Compound & Symmetry & Functional & Intensity reflection coefficient at 450 nm [%] & Intensity reflection coefficient at 550 nm [%] & Intensity reflection coefficient at 633 nm [%] & Intensity reflection coefficient at 650 nm [%] \\
\hline
NbPd6Pt2 & C2/m & DFT-r2SCAN & 65 & 65 & 65 & 65 \\
La4IrTe2S & #10 & r²SCAN+rVV10 & 36 & 28 & 24 & 24 \\
BaAgIn2 & Cmcm & DFT-r2SCAN & 54 & 54 & 51 & 51 \\
La4GeTeSe2 & P2/m & r²SCAN+rVV10 & 26 & 26 & 28 & 29 \\
HfRuRhZn & #47 & DFT-r2SCAN & 48 & 51 & 43 & 42 \\
ScMg3Zn4 & #139 & DFT-r2SCAN & 61 & 67 & 71 & 71 \\
Sr2Pd4AuGa3 & #115 & DFT-r2SCAN & 49 & 59 & 66 & 67 \\
Zr2MoRh & #225 & DFT-r2SCAN & 54 & 51 & 59 & 59 \\
Ni2AsP & #14 & DFT-r2SCAN & 52 & 54 & 56 & 57 \\
Hf4O & #64 & DFT-r2SCAN & 56 & 52 & 53 & 52 \\
Sc4HfN4 & #166 & DFT-r2SCAN & 11 & 36 & 59 & 63 \\
W3Mo & #225 & DFT-r2SCAN & 53 & 55 & 56 & 56 \\
Mg2PdZn3 & #166 & DFT-r2SCAN & 58 & 68 & 69 & 69 \\
Ru5GaAl4 & #123 & DFT-r2SCAN & 36 & 22 & 60 & 69 \\
Ca3Zn4Si2 & C2/m & DFT-r2SCAN & 49 & 57 & 60 & 61 \\
ScCu2Ga & #194 & DFT-r2SCAN & 45 & 46 & 39 & 37 \\